Computed values

CuZnO2 [P3m1] by SevenNet-0 (machine-learned potential) (remark: without LO-TO splitting) → top optical phonon 445 cm-1